Calculated properties

formula & space group & case & method & remark & result \\
\hline
α-cristobalite SiO2(101) with 4.9 F per nm² & - & recoil ejection of O from the surface, kick along the outward normal to the O atom, which has 2 O-Si bonds to the surface and lies 1.42 Å below the highest atom, 1.63 nm² cell at 0 K & PBEsol on r2SCAN geometries & not checked against measurements & frozen-atom removal energy (to take neutral O far away with every atom frozen) 9.66 eV \\
hexagonal La2O3 & - & Bi_La center, chemical potentials referenced to the elemental phases & r2SCAN with HSE06 band edges & not checked against measurements & formation energy with Fermi level in mid gap 5.98 eV; most stable charge with Fermi level in mid gap 0.00 e \\
orthorhombic CaAg & No. 63 & r2SCAN-relaxed structure, a < c < b & r2SCAN + Boltzmann transport with a constant mean free path & this method missed its lab check & apparent carrier density from the size of the mean Hall coefficient at 295 K 11.1 ×10²² cm⁻³; Hall mobility at 295 K per nm of mean free path 0.414 cm²/(V s) \\
the gas-phase abstraction TaF5 + SiCl3 → TaF4 + SiCl3F & - & - & transition-state theory with Eckart tunneling on r2SCAN-D4//ωB97X-D3(BJ) & not checked against measurements; a lower saddle may exist; strong spin-orbit coupling is left out & log10 of the rate constant in cm³ molecule⁻¹ s⁻¹ (100 °C, high-pressure limit) -16.6; log10 of the rate constant in cm³ molecule⁻¹ s⁻¹ (200 °C, high-pressure limit) -16.3; log10 of the rate constant in cm³ molecule⁻¹ s⁻¹ (300 °C, high-pressure limit) -16.1; log10 of the rate constant in cm³ molecule⁻¹ s⁻¹ (400 °C, high-pressure limit) -15.9 \\
amorphous InGaZnO4 & - & Zn atom (bonded to 4 O; 3.81 Å from the defect) at an O vacancy holding one H (charge -1; as H on metal; the missing O was bonded to 1 Ga and 2 Zn; nearest metals Ga at 1.8 Å, Zn at 2.1 Å, In at 2.5 Å, Zn at 3.0 Å and Zn at 3.4 Å) & LAK on r2SCAN geometries & such values missed their lab check; a learned potential made the glass; metals trap two of the electrons, and in HSE06 such forms are almost never as stable as charge +1; includes a lasting rearrangement of the glass & quadrupole coupling C_Q of ⁶⁷Zn -16.6 MHz \\
Ir_2 on clean AlN(10-10) & - & lowest-energy structure found, unreacted with the surface & HSE06+D3(BJ)//r2SCAN+rVV10 & the same calculation in r2SCAN+rVV10 missed its lab check & binding energy per atom against isolated adatoms (positive if bound) 0.90 eV; energy to detach one atom as an isolated adatom 1.79 eV; binding energy per atom against free atoms (positive if bound) 4.64 eV \\
cubic Nb & No. 229 & vacancy-assisted diffusion of substitutional Si on Nb sites, path: the lowest for long-range travel & RPBE & an unconfirmed saddle & migration barrier 0.79 eV \\
reaction Al(C2H5)2(Cp)* → Al(C2H5)2* + (Cp)* on Al-terminated Al3Ta(110) & - & - & r2SCAN+rVV10//rev-vdW-DF2 & this method puts whole depositions too far uphill & reaction energy (each species adsorbed separately) -0.74 eV \\
diamond cubic Si & - & Pt_Si–Ga_Si pair, total spin moment of 0 μB in the +1 charge state and 1 μB in the 0 charge state & DD-r2SCAN & such values missed their lab check & emission width at 0 K (electron capture at charge +1) 0.10 eV; emission width at 0 K (hole capture at charge 0) 0.09 eV \\
polar orthorhombic (Pca21) HfO2 with Fe on 6.25% of the cation sites and compensating vacancies on 1.56% of the O sites & - & stress-free, one quasi-random Hf30Fe2O63 cell, uniform polarization reversal with oxygen crossing the cation planes, through Pbcm & r2SCAN+rVV10 & - & volume per cation site (at the transition state) 32.33 Å³; calculated band gap (at the transition state) 1.77 eV \\
Sc(Me-amd)3 adsorbed on Al/Sc-terminated Al3Sc(111) & - & Me-amd: N,N'-dimethylacetamidinate & rev-vdW-DF2 & - & shortest bond from adsorbate Sc to surface Al 2.97 Å; shortest bond from adsorbate Sc to surface Sc 3.54 Å; shortest bond from adsorbate N to surface Sc 2.29 Å; shortest bond from adsorbate N to surface Al 2.04 Å; longest Sc-N bond length within the adsorbate 2.44 Å; longest C-N bond length within the adsorbate 1.48 Å \\
isolated slab of 10 cation layers cut parallel to the (010) plane of β-Ga2O3 (space group C2/m) & - & orientation given for a 12.2 × 3.0 × 5.8 Å bulk cell, each surface carrying 2 adsorbed NH3 per 69 Å² & r2SCAN+rVV10 & not checked against measurements & mean bond length of NH2 bound to 2 cations (at the surface) 1.98 Å; mean Bader charge of NH2 bound to 2 cations (at the surface) -0.46 e; mean bond length of O bound to 2 cations (at the surface) 1.84 Å; mean Bader charge of O bound to 2 cations (at the surface) -1.28 e; mean bond length of O bound to 3 cations (at the surface) 1.91 Å; mean Bader charge of O bound to 3 cations (at the surface) -1.28 e \\
the gas-phase dissociative ionization e⁻ + i-C3F7 → CF3CCF3 + F⁺ + 2 e⁻ & - & parent molecule: heptafluoroisopropyl radical & B2GP-PLYP-D3(BJ)//ωB97X-D3(BJ) & not checked against measurements & thermochemical threshold energy at 0 K 22.44 eV \\
antipolar orthorhombic (Pbca) HfO2 with Gd on 6.25% of the cation sites, Sc on 6.25% of the cation sites and compensating vacancies on 3.12% of the O sites & - & stress-free, one quasi-random Hf28Gd2Sc2O62 cell & DFT (r2SCAN) & not checked against measurements; 4f levels left out & calculated band gap (counting any defect levels) 4.49 eV \\
O-site N dopant in amorphous InGaZnO (In/Ga/Zn = 1/4/1) & - & site: O, original first shell: 3 Ga at 1.85/1.90/2.13 Å + 1 Zn at 2.20 Å & DFT (r2SCAN) & a learned potential made the glass; not checked against measurements, and a related check on crystals missed; a single hole may be bound too weakly; one site in one model; includes a lasting rearrangement of the glass & transition level below conduction band (+1/0) 0.58 eV; transition level above valence band (+1/0) 1.11 eV \\
the reaction AlHF* → AlH* + F* on Al-terminated RuAl(100) & - & - & harmonic transition-state theory on r2SCAN+rVV10//rev-vdW-DF2 & the same calculation in rev-vdW-DF2 missed its lab check on barriers & log10 of the forward rate constant in s⁻¹ (200 °C) 4.9; log10 of the forward rate constant in s⁻¹ (300 °C) 6.4; log10 of the forward rate constant in s⁻¹ (400 °C) 7.4; log10 of the backward rate constant in s⁻¹ (300 °C, per site at unit coverages) 9.6 \\
gas-phase reaction Ba(OEt)2 → BaH(OEt) + MeCHO & - & - & ωB97M(2)//PBE0-D3(BJ) & not checked against measurements & reaction enthalpy at 298 K 230.2 kJ/mol \\
Ru + Cs system (two neutral atoms in free space) & - & different orbitals for different spins, lowest state found & scalar-relativistic LDA & unlike r2SCAN's & net number of unpaired spins (2.4 Å apart) 1 \\
first intermediate in the aqueous cleavage of the B-N bond of B(OH)2-NHBH2 (a cluster model of boron nitride) by HF2⁻ & - & 3 further explicit waters, etchant at 1 mol/L, associative path; at this point: adduct & B3LYP-D4/C-PCM & - & B-N distance (bond to the leaving group) 1.517 Å; B-F distance (new bond) 1.479 Å; angle between the new bond and the bond to the leaving group 109 degrees \\
SiCl4 on NH2/NH-covered amorphous Si3N4 (4.3 and 4.3 per nm², respectively) & - & associative (non-dissociative) adsorption at 0.86 nm⁻² & r2SCAN+rVV10 & not checked against measurements; one small patch, and a learned potential made the glass; the surface is metastable, as it has a lower form; a bond of the surface opens & adsorption energy (negative if bound) -0.96 eV \\
Hf0.5Zr0.5O2:(Al,W) in the polar Pca2₁ phase, on 6.25% and 3.12% of cation sites respectively & - & fully relaxed, single Zr15Hf14Al2WO64 SQS & DFT (LDA) & not checked against measurements & lattice constant a 5.196 Å; lattice constant b 4.963 Å; lattice constant c 4.994 Å \\
amorphous In-Ga-Zn oxide (In:Ga:Zn = 3:1:1) & - & O atom (bonded to 4 In; 2.85 Å from the defect) at an O vacancy (charge 0; the missing O was bonded to 3 In; nearest metals In at 1.7 Å, In at 1.8 Å, In at 2.2 Å, In at 3.2 Å and Ga at 3.6 Å) & HSE06 on r2SCAN geometries & such values missed their lab check; a learned potential made the glass & quadrupole coupling C_Q of ¹⁷O 2.05 MHz \\
Si:Hf0.5Zr0.5O2 in the antipolar Pbca phase, 6.25 cation% Si & - & coherent with the (111) plane of the polar phase at -3% biaxial strain, in its own most stable orientation, one SQS supercell (Hf15Zr15Si2O64) & r2SCAN+rVV10 & not checked against measurements; the monoclinic phase is strongly distorted & energy relative to the monoclinic film 46.7 meV per formula unit \\
anatase TiO2 supercell of 16 formula units with 2 Ti replaced by Nd and 1 O vacancy & - & energetically most favorable arrangement found, stress-free cell (P1), referred to ideal anatase axes with a ≤ b, mechanically clamped single-domain response at 0 K & DFT (PBEsol) & the same calculation in r2SCAN+rVV10 missed its lab check; seems to include a switch that may be irreversible; the cell is polar, so this may be a frozen ferroelectric's response & permittivity between fields of ±1 MV/cm (along b) 81.2; polarization induced by 1 MV/cm (along b, in the stiffer sense) 4.21 μC/cm²; energy density stored at 1 MV/cm (along b, in the stiffer sense) 2.06 J/cm³; polarization induced by 1 MV/cm (along b, in the softer sense) 9.98 μC/cm²; energy density stored at 1 MV/cm (along b, in the softer sense) 2.26 J/cm³ \\
individual platinum atom on otherwise adsorbate-free W2N(001) with a tetragonal β-Mo2N-type lattice & - & - & RPBE & the same calculation in r2SCAN+rVV10 missed its lab check on metal adatoms; the surface is metastable, as it has a lower form & adsorption energy from the free atom (negative if bound) -5.542 eV \\
Ga dangling bond (backed by two As and one O) with added F near the interface of Al2O3 on cation-terminated In0.5Ga0.5As(001) & - & in the In0.5Ga0.5As layer, 0.3 Å from its lower cation-terminated (001) boundary with Al2O3 (interface 2) & DFT (r2SCAN) & one site in one model; shallow levels aren't counted; a lower structure may be missing; the passivant also bonds to other atoms & stable charge across the gap of In0.5Ga0.5As 0.00 e \\
ZrO2 & Pca21 & interstitial Pd & DFT (r2SCAN) & - & Bader charge of the Pd atom (defect charge +4) 1.36 e; Bader charge of the Pd atom (defect charge +2) 0.77 e; Bader charge of the Pd atom (defect charge +1) 0.47 e; Bader charge of the Pd atom (defect charge 0) 0.13 e \\
gas-phase ion-pair formation e⁻ + InMe(OH2) → In(OH2)⁺ + CH3⁻ + e⁻ & - & - & PBE0-D3(BJ)//ωB97X-D3(BJ) & not checked against measurements & thermochemical threshold energy at 0 K 7.38 eV \\
reaction [Zn(H2O)6]²⁺ + C2H3O3⁻ ⇌ [Zn(C2H3O3)(H2O)4]⁺ + 2 H2O in aqueous solution & - & ligand, in any protonation state: glycolate & r2SCAN-D4/SMD//B3LYP-D4 with no outer waters & the same calculation in ωB97M-V/SMD missed its lab check; the method's mean absolute error on like measurements is 8.8 log units & log10 of the binding constant at 25 °C 5.3 \\
bare ruthenium(0001) & - & reaction RuCpEt(CO)2 → Ru(C5H5)Et(CO)* + CO* (RuCpEt(CO)2 = dicarbonyl(cyclopentadienyl)(ethyl)ruthenium) at a full inhibitor layer of aniline (bound by aniline → C6H6N* + ½ H2; 1.9 per nm²), cell footprint 1.57 nm² & r2SCAN+rVV10 & the inhibitors move aside, over an unknown barrier & Bader charge of the reacting C atom at the transition state 0.71 e \\
the first transition state in the aqueous cleavage of the Si-N bond of Si(NH2)2F-NHSiH3 (a cluster model of silicon nitride) by H2SO4 & - & 3 further explicit waters, etchant at 1 mol/L, its parts already together, associative path; at this point: Si-O forms & ωB97M-V/SMD//B3LYP-D4 & - & Si-N Wiberg bond order (bond to the leaving group) 0.86; intrinsic atomic orbital charge on the central Si 1.89 e; intrinsic atomic orbital charge on the leaving N -1.20 e; Si-O Wiberg bond order (forming bond) 0.05 \\
acid-promoted hydrolysis of the Zr–N linkage in ZrF3-NHZr(OH)3, a molecular model of surface-oxidised zirconium nitride, by H3O⁺ in the aqueous phase & - & reactants plus 3 explicit H2O, etchant conc. 1 M, hydrolysis route & ωB97M-V/SMD//B3LYP-D4 & this method missed its lab check; the metal has fewer neighbors than in many solids, so may react far more easily than its film; the metal may hold too few waters; ωB97M-V's barriers on metals are below measured ones; forms with a further bridge, which can be much lower, were left out & Gibbs energy barrier at 25 °C (largest rise from the reactants or any minimum reached first) 52.1 kJ/mol; log10 of the Eyring rate per bond in s⁻¹ (25 °C, 1 mol/L of etchant) 3.7 \\